Relaxed structures from a DFT study of these cases:
- an O vacancy with added F near the interface of SiO2 on the polar faces of 4H-SiC
- an O vacancy near the interface of SiO2 on the polar faces of 4H-SiC

They can include metastable forms and reference structures, such as a clean host or a free molecule. Learned potentials proposed many of the starting structures, and made any amorphous part.

A periodic cell (C91FH8O62Si120, charge +1), relaxed in r2SCAN:
282
Lattice="11.0972 0 0 -0.4268 11.089 0 -0.8096 0.6209 25.9901" pbc="T T T"
C 4.047 4.635 0.499
C 4.917 1.635 0.64
C 3.157 7.626 0.62
C 7.945 1.041 0.728
C 0.958 5.302 0.719
C 6.144 6.863 0.692
C 8.262 9.028 0.692
C 2.303 10.56 0.748
C 10.836 0.113 0.752
C 1.872 2.382 0.75
C 9.999 3.052 0.773
C 7.019 3.89 0.769
C 9.168 6.067 0.808
C 0.169 8.289 0.793
C 5.289 9.816 0.774
Si 3.611 2.899 1.229
Si 2.739 5.854 1.164
Si 6.582 2.176 1.341
Si 5.725 5.13 1.288
Si 7.839 7.321 1.345
Si 4.864 8.085 1.327
Si 1.881 8.819 1.335
Si 7.019 10.321 1.264
Si 1.445 0.662 1.37
Si 0.592 3.579 1.375
Si 8.723 4.317 1.383
Si -0.239 6.586 1.427
Si 9.969 9.5 1.369
Si 4.019 11.042 1.354
Si 9.618 1.365 1.486
C 2.737 5.844 3.119
C 6.581 2.151 3.228
C 3.606 2.899 3.156
C 5.715 5.112 3.188
C 7.862 7.32 3.228
C 4.864 8.072 3.21
C 1.891 8.806 3.224
C 7.02 10.312 3.184
C 4.021 11.036 3.233
C 1.454 0.668 3.251
C 9.588 1.388 3.322
C 0.605 3.61 3.254
C 8.722 4.356 3.256
C -0.235 6.572 3.281
C 9.986 9.522 3.25
Si 3.171 1.179 3.849
Si 5.296 3.387 3.835
Si 2.327 4.126 3.814
Si 7.425 5.595 3.848
Si 4.435 6.341 3.817
Si 1.483 7.073 3.844
Si 6.578 8.571 3.83
Si 6.157 0.429 3.853
Si 0.197 1.896 3.912
Si 8.285 2.633 3.883
Si 10.432 4.844 3.884
Si 9.568 7.805 3.881
Si 3.593 9.307 3.858
Si 0.605 10.027 3.872
Si 8.713 10.751 3.89
C 6.157 0.418 5.749
C 5.3 3.382 5.738
C 2.33 4.126 5.729
C 7.429 5.597 5.741
C 4.441 6.344 5.724
C 1.48 7.074 5.743
C 6.577 8.566 5.732
C 3.171 1.173 5.754
C 0.188 1.898 5.789
C 8.284 2.632 5.766
C 10.43 4.851 5.765
C 9.572 7.808 5.766
C 3.594 9.305 5.755
C 0.609 10.03 5.769
C 8.711 10.756 5.774
Si 1.469 0.669 6.397
Si 9.566 1.396 6.381
Si 6.573 2.139 6.372
Si 3.6 2.894 6.38
Si 0.627 3.63 6.376
Si 8.715 4.362 6.368
Si 5.717 5.112 6.355
Si 2.75 5.845 6.376
Si -0.229 6.58 6.367
Si 7.852 7.328 6.358
Si 4.871 8.068 6.365
Si 1.895 8.799 6.384
Si 9.998 9.533 6.394
Si 7.002 10.279 6.389
Si 4.024 11.027 6.384
C 8.719 4.361 8.249
C 5.714 5.115 8.243
C -0.225 6.585 8.247
C 7.85 7.335 8.238
C 1.467 0.673 8.292
C 9.566 1.394 8.257
C 6.569 2.13 8.259
C 3.601 2.889 8.284
C 0.632 3.631 8.258
C 2.747 5.845 8.279
C 4.874 8.067 8.265
C 1.895 8.8 8.28
C 9.999 9.538 8.282
C 7.002 10.282 8.286
C 4.022 11.024 8.286
Si 10.027 3.11 8.848
Si 6.98 3.862 8.835
Si 9.15 6.118 8.827
Si 7.862 0.921 8.91
Si 4.87 1.655 8.934
Si 1.898 2.404 8.921
Si 4.021 4.612 8.915
Si 1.04 5.35 8.908
Si 6.152 6.834 8.887
Si 3.176 7.569 8.914
Si 0.186 8.304 8.9
Si 8.285 9.049 8.901
Si 5.296 9.787 8.918
Si 2.32 10.526 8.915
Si -0.675 11.269 8.906
C 10.038 3.1 10.714
C 6.973 3.854 10.691
C 9.149 6.124 10.681
C 7.866 0.926 10.827
C 1.896 2.412 10.834
C 4.026 4.613 10.828
C 1.038 5.347 10.824
C 6.154 6.833 10.791
C 3.18 7.571 10.826
C 0.182 8.3 10.797
C 8.284 9.048 10.802
C 5.297 9.787 10.83
C 2.316 10.528 10.812
C -0.679 11.277 10.804
C 4.868 1.654 10.871
Si 8.72 4.36 11.106
Si 1.46 0.679 11.414
Si 9.576 1.429 11.448
Si 6.594 2.17 11.442
Si 5.758 5.096 11.393
Si -0.27 6.566 11.401
Si 7.869 7.303 11.393
Si 1.885 8.802 11.423
Si 10.002 9.546 11.401
Si 7.009 10.282 11.437
Si 3.589 2.905 11.499
Si 0.591 3.626 11.455
Si 2.751 5.847 11.456
Si 4.888 8.062 11.464
Si 4.011 11.002 11.48
C 8.727 4.347 12.834
C 1.465 0.68 13.28
C 5.802 5.083 13.283
C -0.298 6.539 13.312
C 7.887 7.276 13.299
C 1.866 8.8 13.305
C 10.004 9.561 13.278
C 7.01 10.282 13.334
C 9.573 1.456 13.438
C 6.609 2.183 13.384
C 0.552 3.63 13.417
C 2.769 5.861 13.369
C 4.904 8.056 13.418
C 4.013 10.985 13.422
C 3.571 2.923 13.473
Si 7.622 5.443 13.808
Si 6.168 0.436 13.938
Si 8.347 2.883 13.877
Si 10.185 4.798 13.859
Si 4.537 6.299 13.93
Si 1.408 7.075 13.905
Si 9.582 7.818 13.861
Si 0.605 10.046 13.895
Si 8.719 10.782 13.934
Si 3.15 1.153 13.97
Si 0.213 1.88 13.994
Si 5.335 3.416 13.967
Si 2.234 4.198 14.045
Si 6.645 8.528 13.97
Si 3.543 9.215 14.039
C 8.706 4.408 15.159
H 1.249 7.153 15.354
O 9.518 7.955 15.499
O 0.655 10.214 15.548
O 6.126 0.491 15.591
O 2.951 1.026 15.612
O 5.507 3.612 15.613
O 4.765 6.156 15.569
O 6.961 8.584 15.613
O 8.711 10.534 15.576
O 0.412 1.667 15.672
O 1.982 4.473 15.669
O 3.321 8.955 15.67
Si 8.466 9.018 16.136
Si 1.519 0.545 16.228
H 8.689 4.461 16.245
Si 5.161 4.906 16.527
H 10.374 1.749 16.942
Si 6.039 0.657 17.143
Si 2.377 5.123 17.103
O 2.416 6.74 17.115
Si 3.046 8.236 17.113
F 7.351 1.784 17.418
O 3.86 4.559 17.43
O 4.836 1.515 17.728
O 6.255 5.258 17.668
O 8.71 8.983 17.713
O 9.894 1.477 17.752
O 4.512 8.16 17.795
O 1.198 11.511 17.836
O 6.003 10.409 17.914
O 2.071 9.109 18.072
O 1.469 4.565 18.324
Si 8.692 2.183 18.466
O 8.705 3.776 18.526
O 8.917 6.491 18.697
Si 5.524 9.023 18.68
Si 8.367 8.004 18.944
Si 1.444 10.323 18.943
O 6.753 8.062 19.065
Si 4.503 2.224 19.176
O 2.947 2.59 19.31
Si 5.844 5.033 19.259
O 5.47 3.466 19.428
Si 8.672 5.109 19.506
O 0.022 10.024 19.639
O 8.176 1.403 19.75
Si 1.834 3.705 19.66
H 4.792 5.923 19.734
O 4.796 9.513 20.014
O 7.194 5.218 20.138
O 4.961 1.115 20.24
O 0.462 2.999 20.177
O 2.464 10.669 20.177
O 9.02 8.593 20.283
O 9.773 4.878 20.647
Si 4.012 10.744 20.69
Si 10.076 9.686 20.829
O 2.393 4.642 20.88
Si 8.644 1.147 21.305
Si -0.55 3.611 21.31
O 9.239 10.987 21.319
O 9.463 2.489 21.7
O 1.024 6.692 21.749
O -0.237 9.024 22.072
O 7.3 0.924 22.175
Si 1.629 5.25 22.187
O 4.475 10.681 22.232
O 0.386 4.211 22.499
Si 0.179 7.634 22.766
Si 5.589 11.524 23.079
O 9.945 6.798 23.197
O 2.513 5.513 23.508
O 5.205 1.584 23.827
O 1.133 7.912 24.044
O 8.823 4.458 24.084
O 4.085 3.703 24.213
O 9.743 2.029 24.294
O 5.063 5.992 24.301
O 3.924 8.186 24.26
O 6.662 8.249 24.267
O 2.367 10.115 24.322
O 8.691 10.38 24.318
O 6.148 10.652 24.295
O -0.017 11.242 24.32
O 2.608 1.581 24.355
Si 9.57 5.878 24.471
Si 3.665 5.179 24.61
Si 4.054 2.211 24.752
Si 5.307 7.514 24.816
Si 2.43 8.563 24.765
Si 7.304 9.668 24.832
Si 1.483 11.319 24.898
Si 9.618 11.628 24.881
Si 8.784 3.122 25.039
O 7.433 2.138 25.316
O -0.109 5.671 25.277
O 8.524 6.76 25.347
H 0.982 3.015 25.645
H 6.241 4.499 25.664
H -0.66 8.864 25.688
H 4.445 10.447 25.672

A periodic cell (C91FH8O62Si120, charge +1), relaxed in HSE06:
282
Lattice="11.0972 0 0 -0.4268 11.089 0 -0.8096 0.6209 25.9901" pbc="T T T"
C 4.058 4.635 0.513
C 3.167 7.626 0.638
C 7.962 1.048 0.743
C 4.934 1.635 0.659
C 0.968 5.302 0.733
C 6.154 6.864 0.712
C 8.272 9.034 0.711
C 10.849 0.117 0.777
C 1.886 2.383 0.772
C 10.014 3.053 0.8
C 7.031 3.892 0.789
C 9.182 6.069 0.816
C 0.181 8.292 0.815
C 5.304 9.819 0.791
C 2.316 10.562 0.77
Si 3.626 2.899 1.246
Si 2.75 5.853 1.182
Si 5.735 5.131 1.304
Si 4.875 8.088 1.343
Si 7.033 10.329 1.284
Si 1.459 0.664 1.393
Si 6.597 2.178 1.363
Si 0.607 3.58 1.397
Si 8.736 4.321 1.402
Si -0.227 6.586 1.447
Si 7.852 7.323 1.359
Si 1.893 8.82 1.355
Si 9.981 9.502 1.388
Si 4.033 11.044 1.372
Si 9.631 1.367 1.51
C 2.75 5.844 3.131
C 6.594 2.152 3.245
C 3.621 2.899 3.17
C 5.727 5.113 3.202
C 7.875 7.321 3.24
C 4.877 8.074 3.224
C 1.905 8.807 3.24
C 7.034 10.314 3.199
C 4.035 11.037 3.249
C 1.468 0.669 3.269
C 9.602 1.389 3.342
C 0.619 3.61 3.272
C 8.735 4.358 3.272
C -0.222 6.573 3.297
C 9.999 9.523 3.267
Si 5.309 3.389 3.848
Si 2.342 4.127 3.826
Si 4.447 6.343 3.827
Si 6.591 8.573 3.839
Si 6.17 0.43 3.867
Si 3.185 1.18 3.862
Si 0.211 1.897 3.927
Si 8.298 2.634 3.896
Si 10.445 4.845 3.897
Si 7.437 5.596 3.858
Si 1.497 7.073 3.856
Si 9.581 7.805 3.893
Si 3.606 9.308 3.87
Si 0.618 10.027 3.885
Si 8.725 10.752 3.905
C 5.313 3.382 5.747
C 2.345 4.127 5.737
C 7.442 5.597 5.749
C 4.454 6.345 5.73
C 6.59 8.567 5.738
C 6.17 0.418 5.758
C 3.185 1.174 5.763
C 0.202 1.898 5.8
C 8.297 2.633 5.775
C 10.444 4.85 5.775
C 1.495 7.074 5.75
C 9.585 7.808 5.774
C 3.608 9.305 5.763
C 0.622 10.03 5.779
C 8.724 10.755 5.784
Si 1.483 0.669 6.404
Si 9.58 1.396 6.386
Si 6.586 2.139 6.377
Si 3.614 2.894 6.386
Si 0.642 3.63 6.38
Si 8.728 4.363 6.372
Si 5.729 5.113 6.359
Si 2.764 5.845 6.382
Si -0.215 6.58 6.37
Si 7.864 7.329 6.361
Si 4.885 8.068 6.37
Si 1.908 8.799 6.39
Si 10.011 9.532 6.399
Si 7.015 10.278 6.396
Si 4.037 11.027 6.39
C 5.727 5.115 8.244
C -0.21 6.585 8.247
C 7.863 7.336 8.238
C 1.481 0.672 8.295
C 9.579 1.393 8.258
C 6.582 2.129 8.261
C 3.615 2.888 8.286
C 0.647 3.63 8.259
C 8.732 4.36 8.252
C 2.761 5.844 8.281
C 4.888 8.067 8.267
C 1.909 8.8 8.282
C 10.013 9.537 8.284
C 7.015 10.282 8.288
C 4.036 11.023 8.288
Si 10.042 3.108 8.845
Si 6.993 3.861 8.831
Si 9.164 6.119 8.821
Si 7.876 0.92 8.91
Si 4.883 1.654 8.935
Si 1.912 2.403 8.922
Si 4.035 4.611 8.914
Si 1.054 5.349 8.907
Si 6.165 6.834 8.885
Si 3.19 7.568 8.913
Si 0.2 8.303 8.899
Si 8.298 9.048 8.899
Si 5.309 9.786 8.918
Si 2.334 10.525 8.915
Si -0.662 11.268 8.905
C 10.054 3.096 10.707
C 6.985 3.852 10.683
C 9.164 6.125 10.671
C 7.88 0.925 10.823
C 1.91 2.412 10.83
C 4.04 4.611 10.823
C 1.053 5.345 10.818
C 6.167 6.832 10.785
C 3.194 7.569 10.821
C 0.196 8.298 10.792
C 8.297 9.047 10.796
C 5.31 9.786 10.826
C 2.331 10.527 10.808
C -0.665 11.276 10.8
C 4.881 1.652 10.868
Si 8.735 4.358 11.084
Si 1.474 0.678 11.405
Si 9.59 1.427 11.443
Si 6.608 2.169 11.436
Si 0.605 3.624 11.449
Si 5.772 5.095 11.383
Si 2.765 5.845 11.447
Si -0.256 6.564 11.391
Si 7.883 7.301 11.382
Si 1.899 8.8 11.414
Si 10.015 9.544 11.39
Si 7.023 10.281 11.428
Si 3.602 2.903 11.493
Si 4.901 8.061 11.457
Si 4.025 11 11.475
C 8.742 4.343 12.809
C 1.478 0.679 13.269
C 5.819 5.082 13.269
C -0.284 6.533 13.296
C 7.901 7.271 13.282
C 1.88 8.797 13.293
C 10.018 9.558 13.264
C 7.023 10.28 13.323
C 9.585 1.453 13.426
C 6.624 2.182 13.373
C 0.565 3.627 13.406
C 2.785 5.859 13.355
C 4.919 8.055 13.405
C 4.027 10.983 13.416
C 3.584 2.923 13.463
Si 10.197 4.795 13.836
Si 7.639 5.439 13.784
Si 9.597 7.814 13.841
Si 6.183 0.436 13.928
Si 8.362 2.884 13.854
Si 4.553 6.297 13.914
Si 1.422 7.071 13.888
Si 0.619 10.044 13.878
Si 8.733 10.776 13.919
Si 3.161 1.151 13.958
Si 0.225 1.877 13.982
Si 5.35 3.417 13.952
Si 2.247 4.197 14.031
Si 6.662 8.525 13.951
Si 3.556 9.212 14.028
C 8.722 4.405 15.126
H 1.264 7.144 15.337
O 4.783 6.154 15.55
O 9.535 7.945 15.476
O 0.667 10.211 15.527
O 6.145 0.5 15.582
O 2.957 1.023 15.597
O 5.521 3.617 15.594
O 6.982 8.575 15.589
O 8.727 10.52 15.556
O 0.422 1.66 15.658
O 1.993 4.477 15.653
O 3.333 8.949 15.658
Si 8.483 9.005 16.111
Si 1.527 0.538 16.21
H 8.709 4.458 16.21
Si 5.173 4.907 16.508
H 10.386 1.758 16.934
Si 6.05 0.66 17.132
Si 2.391 5.128 17.084
O 2.429 6.743 17.092
Si 3.054 8.238 17.101
F 7.369 1.771 17.425
O 3.871 4.565 17.407
O 4.853 1.523 17.717
O 9.909 1.492 17.744
O 6.259 5.252 17.654
O 8.722 8.96 17.687
O 4.512 8.174 17.797
O 1.206 11.494 17.816
O 6 10.412 17.901
O 2.07 9.098 18.057
O 1.49 4.579 18.312
Si 8.708 2.187 18.464
O 8.709 3.777 18.518
O 8.923 6.484 18.704
Si 5.533 9.03 18.675
Si 8.377 8 18.93
Si 1.455 10.314 18.93
O 6.764 8.072 19.05
Si 4.507 2.228 19.162
Si 5.844 5.033 19.243
O 2.953 2.597 19.292
O 5.464 3.473 19.422
Si 8.672 5.101 19.506
Si 1.848 3.718 19.647
O 0.044 10.022 19.646
H 4.797 5.93 19.716
O 8.21 1.412 19.754
O 4.823 9.522 20.016
O 7.191 5.214 20.126
O 4.96 1.121 20.225
O 0.476 3.018 20.159
O 2.486 10.658 20.154
O 9.034 8.595 20.26
O 9.76 4.857 20.652
Si 4.026 10.749 20.68
Si 10.09 9.675 20.824
O 2.409 4.647 20.869
Si 8.669 1.141 21.306
Si -0.532 3.605 21.303
O 9.247 10.969 21.317
O 9.509 2.465 21.708
O 1.043 6.684 21.763
O -0.235 8.999 22.066
O 7.319 0.929 22.17
Si 1.651 5.241 22.185
O 4.491 10.701 22.221
O 0.409 4.203 22.484
Si 0.197 7.624 22.776
Si 5.607 11.531 23.075
O 9.971 6.785 23.223
O 2.534 5.488 23.508
O 5.223 1.582 23.838
O 1.154 7.914 24.047
O 8.838 4.457 24.12
O 4.116 3.702 24.238
O 9.746 2.029 24.323
O 5.069 5.999 24.32
O 3.934 8.192 24.284
O 6.672 8.252 24.299
O 2.371 10.117 24.345
O 6.168 10.652 24.284
O -0.003 11.258 24.348
O 2.631 1.581 24.378
O 8.707 10.383 24.351
Si 9.587 5.875 24.499
Si 3.68 5.175 24.623
Si 4.077 2.209 24.769
Si 5.315 7.518 24.838
Si 2.441 8.567 24.783
Si 7.314 9.675 24.85
Si 1.496 11.325 24.921
Si 9.63 11.632 24.909
Si 8.796 3.121 25.071
O -0.099 5.674 25.31
O 7.447 2.142 25.356
O 8.544 6.758 25.373
H 0.995 3.012 25.668
H 6.253 4.501 25.685
H -0.648 8.868 25.71
H 4.464 10.449 25.689

A periodic cell (C91FH8O62Si120, net moment 1 μB), relaxed in HSE06:
282
Lattice="11.0972 0 0 -0.4268 11.089 0 -0.8096 0.6209 25.9901" pbc="T T T"
C 4.042 4.621 0.518
C 3.154 7.615 0.642
C 4.925 1.623 0.673
C 0.957 5.29 0.744
C 6.141 6.851 0.718
C 8.261 9.022 0.721
C 10.838 0.108 0.788
C 7.952 1.037 0.758
C 1.876 2.373 0.786
C 10.002 3.043 0.814
C 7.021 3.882 0.798
C 9.175 6.061 0.825
C 0.172 8.283 0.826
C 5.294 9.808 0.805
C 2.306 10.554 0.783
Si 2.74 5.842 1.189
Si 3.617 2.888 1.255
Si 5.722 5.119 1.308
Si 4.864 8.076 1.349
Si 7.023 10.318 1.294
Si 1.448 0.655 1.403
Si 6.587 2.168 1.374
Si 0.596 3.571 1.41
Si 8.727 4.313 1.411
Si 7.841 7.312 1.365
Si 1.885 8.811 1.363
Si 9.97 9.493 1.396
Si 4.024 11.035 1.385
Si 9.622 1.358 1.522
Si -0.236 6.577 1.457
C 2.745 5.837 3.144
C 3.615 2.894 3.182
C 5.721 5.105 3.211
C 7.87 7.312 3.249
C 4.872 8.065 3.233
C 7.029 10.307 3.212
C 1.463 0.663 3.281
C 6.589 2.148 3.259
C 0.613 3.604 3.286
C 8.73 4.353 3.283
C -0.226 6.565 3.309
C 1.901 8.799 3.25
C 9.993 9.516 3.278
C 4.03 11.031 3.261
C 9.597 1.384 3.355
Si 2.336 4.121 3.84
Si 4.444 6.335 3.84
Si 6.167 0.426 3.879
Si 3.181 1.175 3.873
Si 0.206 1.891 3.94
Si 8.293 2.629 3.91
Si 5.304 3.383 3.862
Si 10.44 4.839 3.912
Si 7.431 5.589 3.871
Si 1.492 7.066 3.869
Si 9.576 7.798 3.903
Si 6.588 8.565 3.851
Si 3.603 9.301 3.88
Si 0.615 10.021 3.894
Si 8.721 10.747 3.916
C 4.455 6.339 5.745
C 6.171 0.418 5.771
C 3.187 1.173 5.773
C 0.202 1.895 5.813
C 8.296 2.631 5.79
C 5.312 3.38 5.762
C 2.341 4.123 5.752
C 10.441 4.846 5.79
C 7.442 5.592 5.764
C 1.492 7.069 5.766
C 9.585 7.803 5.784
C 6.593 8.56 5.751
C 3.61 9.301 5.771
C 0.624 10.028 5.786
C 8.725 10.756 5.795
Si 1.487 0.668 6.414
Si 9.581 1.398 6.404
Si 6.585 2.141 6.398
Si 3.612 2.893 6.402
Si 0.638 3.626 6.401
Si 8.727 4.359 6.393
Si 5.732 5.107 6.381
Si 2.765 5.841 6.398
Si -0.219 6.574 6.391
Si 7.869 7.322 6.382
Si 4.887 8.065 6.383
Si 1.911 8.797 6.399
Si 10.013 9.53 6.403
Si 7.015 10.276 6.404
Si 4.039 11.025 6.4
C 1.493 0.676 8.301
C 9.585 1.401 8.278
C 6.585 2.137 8.285
C 3.617 2.891 8.301
C 0.643 3.629 8.282
C 8.735 4.357 8.27
C 5.738 5.11 8.268
C 2.769 5.842 8.294
C -0.213 6.579 8.271
C 7.875 7.327 8.263
C 4.893 8.067 8.276
C 1.917 8.801 8.286
C 10.02 9.539 8.279
C 7.018 10.281 8.29
C 4.042 11.023 8.294
Si 7.878 0.918 8.918
Si 4.882 1.653 8.948
Si 1.914 2.409 8.942
Si 10.035 3.122 8.888
Si 7.012 3.867 8.879
Si 4.046 4.612 8.938
Si 1.063 5.346 8.924
Si 9.165 6.094 8.871
Si 6.169 6.835 8.902
Si 3.196 7.569 8.925
Si 0.207 8.306 8.897
Si 8.306 9.053 8.9
Si 5.314 9.788 8.931
Si 2.343 10.528 8.927
Si -0.649 11.268 8.901
C 7.01 3.857 10.744
C 9.166 6.087 10.739
C 7.885 0.923 10.816
C 10.046 3.11 10.765
C 4.061 4.617 10.848
C 1.07 5.346 10.825
C 6.176 6.841 10.792
C 3.204 7.574 10.827
C 0.21 8.306 10.774
C 8.312 9.061 10.783
C 5.317 9.791 10.837
C 2.346 10.534 10.818
C -0.639 11.275 10.778
C 4.875 1.652 10.869
C 1.915 2.426 10.851
Si 8.735 4.334 11.279
Si 1.49 0.686 11.414
Si 9.611 1.4 11.422
Si 6.595 2.153 11.434
Si 5.793 5.112 11.424
Si -0.23 6.578 11.38
Si 7.893 7.324 11.373
Si 1.91 8.808 11.42
Si 10.034 9.551 11.376
Si 7.029 10.286 11.44
Si 3.613 2.912 11.521
Si 0.609 3.639 11.488
Si 2.78 5.851 11.463
Si 4.91 8.067 11.474
Si 4.037 11.006 11.51
C 8.729 4.271 13.075
C -0.24 6.578 13.242
C 7.921 7.332 13.231
C 10.049 9.565 13.235
C 1.496 0.7 13.269
C 9.619 1.387 13.345
C 6.597 2.149 13.332
C 5.854 5.123 13.311
C 1.9 8.816 13.291
C 7.03 10.291 13.328
C 0.565 3.658 13.45
C 2.799 5.872 13.363
C 4.931 8.067 13.413
C 3.611 2.941 13.486
C 4.04 10.992 13.462
Si 8.326 2.634 13.817
Si 9.627 7.837 13.81
Si 10.252 4.92 13.92
Si 7.672 5.574 13.87
Si 4.561 6.315 13.938
Si 1.444 7.095 13.885
Si 6.68 8.546 13.944
Si 0.637 10.062 13.878
Si 8.757 10.745 13.901
Si 6.197 0.441 14.012
Si 3.172 1.168 13.995
Si 0.225 1.883 13.986
Si 5.389 3.437 13.972
Si 3.568 9.223 14.048
Si 2.262 4.212 14.055
C 8.971 5.376 15.273
H 1.264 7.147 15.333
F 8.411 2.7 15.423
O 9.6 7.999 15.435
O 0.676 10.221 15.52
O 8.757 10.514 15.537
O 6.278 0.605 15.63
O 2.923 1.062 15.62
O 0.382 1.647 15.641
O 5.586 3.661 15.601
O 4.772 6.169 15.568
O 7.025 8.55 15.57
O 1.976 4.505 15.66
O 3.329 8.928 15.655
Si 8.516 9.005 16.107
Si 1.493 0.556 16.224
H 8.99 5.519 16.344
Si 5.174 4.923 16.533
H 10.075 1.651 16.942
Si 2.388 5.133 17.101
O 2.448 6.746 17.107
Si 3.078 8.244 17.119
Si 6.412 0.845 17.238
O 3.859 4.535 17.383
O 5.019 1.555 17.744
O 6.204 5.314 17.702
O 8.768 8.875 17.67
O 9.69 1.397 17.787
O 4.533 8.203 17.801
O 6.095 10.405 17.836
O 1.168 11.487 17.824
O 2.065 9.098 18.044
Si 8.271 1.986 18.268
O 1.49 4.578 18.323
O 8.407 3.63 18.413
O 8.86 6.349 18.595
Si 5.596 9.084 18.626
Si 8.383 7.881 18.885
Si 1.452 10.306 18.928
O 6.783 8.063 19.033
Si 4.55 2.233 19.14
O 2.972 2.563 19.201
Si 5.806 5.08 19.297
Si 8.575 4.935 19.375
O 5.387 3.541 19.501
Si 1.868 3.652 19.615
O 0.051 9.984 19.648
O 8.034 1.355 19.757
H 4.778 6.003 19.768
O 4.883 9.579 19.975
O 0.53 2.899 20.124
O 7.177 5.229 20.143
O 2.496 10.637 20.142
O 9.118 8.413 20.208
O 4.922 1.166 20.282
O 9.727 4.673 20.467
Si 4.041 10.761 20.656
Si 10.065 9.588 20.777
O 2.403 4.577 20.863
Si 8.609 1.058 21.226
Si -0.553 3.479 21.191
O 9.136 10.832 21.234
O 9.537 2.32 21.662
O 1.039 6.634 21.76
O -0.251 8.963 22.055
O 7.321 0.879 22.212
Si 1.603 5.163 22.152
O 4.478 10.665 22.214
O 0.332 4.152 22.396
Si 0.196 7.591 22.756
Si 5.593 11.49 23.068
O 9.973 6.757 23.227
O 2.472 5.382 23.508
O 5.204 1.532 23.855
O 1.159 7.889 24.032
O 8.809 4.454 24.144
O 9.738 2.029 24.34
O 4.152 3.685 24.267
O 5.019 5.999 24.313
O 3.927 8.206 24.295
O 6.667 8.223 24.316
O 6.134 10.616 24.303
O 2.613 1.584 24.401
O 2.348 10.112 24.357
O 8.689 10.376 24.367
O -0.019 11.251 24.363
Si 9.582 5.862 24.503
Si 3.645 5.146 24.611
Si 4.076 2.187 24.777
Si 5.295 7.508 24.84
Si 2.425 8.559 24.78
Si 7.297 9.66 24.856
Si 1.48 11.323 24.931
Si 9.611 11.628 24.913
Si 8.78 3.113 25.08
O -0.108 5.652 25.324
O 7.434 2.131 25.372
O 8.556 6.761 25.385
H 0.984 3.005 25.682
H 6.24 4.488 25.694
H -0.657 8.858 25.722
H 4.457 10.442 25.702
